First-principles data

Task: estimate the r²SCAN+rVV10 result for Hf2Te3 (R-3).
Answer: net spin moment 0.00 μ_B/atom

Task: estimate the r²SCAN result for CuRhRuO4 (Imma).
Answer: net spin moment 0.29 μ_B/atom

Task: estimate the r²SCAN result for NaFe(SeO3)2 (P-3m1).
Answer: net spin moment 0.00 μ_B/atom

Q: What does r²SCAN give for W2Si3O12 (P1)?
A: The net spin moment is 0.00 μ_B/atom.

Task: estimate the HSE result for Li2Zn2Mo2O9 (P-3c1).
Answer: net spin moment 0.00 μ_B/atom

Task: estimate the r²SCAN result for LaLuSc2O6 (Pmc2_1).
Answer: net spin moment 0.00 μ_B/atom

Task: estimate the r²SCAN+rVV10 result for Rb3InAs2 (Ibam).
Answer: net spin moment 0.00 μ_B/atom

Q: What does optB86b-vdW give for Ge3Se4 (R-3m)?
A: The net spin moment is 0.00 μ_B/atom.

Q: What does r²SCAN give for Zr2TiN4 (P2_1/c)?
A: The net spin moment is 0.00 μ_B/atom.

Q: What does HSE give for Na3CaCrRe3B8P16 (R3m)?
A: The net spin moment is 0.00 μ_B/atom.

Task: estimate the r²SCAN result for Li7Sr3Mg3O3F13 (P4/nmm).
Answer: net spin moment 0.00 μ_B/atom

Q: What does HSE06+D3 give for InSbSe3 (Pnma)?
A: The net spin moment is 0.00 μ_B/atom.